Calculated properties

When cleavage along a (111) plane doped with Sc at Co sites in cubic CoSi2 (Fm-3m, cubic) (fluorite lattice, Sc sheet at 2.05 per nm² = 1 per 4 2D primitive cells, neutral cell, interplanar spacing at the cut 1.53 Å, Si termination on both cleaved faces) is calculated with r2SCAN+rVV10 on r2SCAN geometries (remark: not checked against measurements), the segregation energy per Sc atom from the bulk to the relaxed fracture surface (negative for an embrittler) is -2.21 eV, the relaxed (W_sep − W_sep,pure)/W_sep,pure is -18.8 % and the relaxed work of separation W_sep (both surfaces combined) is 3.12 J m⁻².